## 4H-silicon carbide, aluminum at the silicon position next to magnesium at the silicon position ($\mathrm{Al_{Si}}$–$\mathrm{Mg_{Si}}$), 4H polytype, charge -1, spin 1, on the hexagonal site of Si and the quasi-cubic site of Si, about Cs symmetry, nucleus: C with 3 Si at 1.85 to 1.86 Å and 1 Al at 1.99 Å, 3.01 Å from the atom with the most spin
r2SCAN on HSE06 geometries results
remark: in a test radical the isotropic part was over 25% off the all-electron value
isotropic ¹³C hyperfine coupling constant: 10.8 MHz
¹³C anisotropic hyperfine parameter b (A∥ = a + 2b): 3.82 MHz